Compound	Symmetry	Case	Method	Remark	Result
AsH2 + H channel of gas-phase AsH3 dissociation	-	-	r²SCAN-D4//ωB97X-D3(BJ)	not checked against measurements	dissociation energy at 0 K 3.06 eV
gas-phase reaction AlMe3 + H2S → AlMe2(SH) + CH4	-	-	transition-state theory on PBE0-D3(BJ)	not checked against measurements; the barrier from the reactants' complex may be much higher	log10 of the reaction frequency per molecule (s⁻¹) in 100 Pa of co-reactant at 200 °C 2.2; log10 of the reaction frequency per molecule (s⁻¹) in 100 Pa of co-reactant at 300 °C 2.4; log10 of the reaction frequency per molecule (s⁻¹) in 100 Pa of co-reactant at 400 °C 2.5
Ruddlesden-Popper phase Sr4Ti3O10	-	(001) film at +3% biaxial strain, space group Aea2, the ideal Ruddlesden-Popper cell's axes a ≤ b, single domain at 0 K and fixed strain	DFT-PBEsol	the same calculation in r2SCAN+rVV10 missed its lab check; the Ruddlesden-Popper cell can't hold tilts that may lower it; the cell is polar, so this may be a frozen ferroelectric's response	out-of-plane εr between E = −1 and +1 MV/cm 27.0; change in out-of-plane polarization from 0 to 1 MV/cm 2.30 μC/cm²; stored energy density at an out-of-plane field of 1 MV/cm 1.15 J/cm³
cubic scandium trialuminide (Al3Sc)	Pm-3m	unsupported (111) film with a thickness of 1.89 nm, made, 8-atomic-layer slab, ordered F adsorption on the top side at a coverage of 3.5 × 10¹⁴ atoms/cm²	DFT-r2SCAN	not checked against measurements	surface binding energy per adsorbed F atom with respect to ½ F2 (negative if favourable, not ZPE-corrected) -4.64 eV
reaction of H2O2 with Si(OH)3(SiH3) in water to give H2O and Si(OH)3(OSiH3)	-	solutes in molecular (undissociated) form, 1 M in pure water, implicit solvation only	LC-ωPBE-D3(BJ)/SMD//B3LYP-D4	checked against only a few measurements	free energy of reaction ΔGr (T = 25 °C) -535.5 kJ mol⁻¹
amorphous-phase MgSiO3	-	reaction Si-O + H2O → Si-OH + H-O of one molecule with one Si-O bond, at one 1.6 Å bond of the attacked SiO4 unit, selected for low transition-state energy, the leaving O bound to 1 Si and 3 Mg at 116°, 118° and 139° from the bond	transition-state theory on r²SCAN+rVV10	not checked against measurements; a learned potential made the glass; other bonds change too; the search is unsure in glasses with a metal; includes the molecule's move from another atom, where it may react more easily; rough, as the saddle's unstable mode wasn't resolved; the attacked bond doesn't fully break; no tunnelling or back reaction	log10 of the first-order rate constant in s⁻¹ at 400 °C for a molecule adjacent to the bond 4.1; log10 of the first-order rate constant in s⁻¹ at 900 °C for a molecule adjacent to the bond 8.1
oxygen vacancy in low-density amorphous InGaZnO4 (4.75 g/cm³)	-	sample #7 (168 atoms), Fermi level at the CBM, relative to ½O2	DFT-r2SCAN	a learned potential made the glass; not checked against measurements	minimum formation energy among the sites for charge +2 2.50 eV; minimum formation energy among the sites for charge 0 2.48 eV
bare Si(100), with buckled dimers (p(2×2))	-	surface Si atom (bonded to 3 Si, and to Se of the adsorbate; 0.3 Å below the adsorbate-free surface's top heavy atom) beside reacted H2Se (split into HSe (on Si) and H (on Si)), coverage 0.85 per nm²	HSE06 ΔSCF on r²SCAN+rVV10 geometries	its lab check passed, but had no case like this; other products may be lower	Si 2p3/2 core ionization energy (relative to the vacuum level of the surface with no adsorbate, calibrated using one experimental peak) 104.54 eV; Si 2p3/2 BE shift from the substrate signal 0.25 eV